Simulation summary

We ran r2SCAN meta-GGA on SrThSc2Si2 (P4/nmm) and found that its formation energy from the elements is -0.58 eV atom⁻¹.